Computed values

LiSbOSe [#160] (using the LiSbOS cell parameters) was studied in GGA-PBEsol, where its mean nearest-neighbour (NN) spacing equals 2.415 Å and its mean distance d_avg of the 6 nearest atoms from the Se site equals 2.682 Å.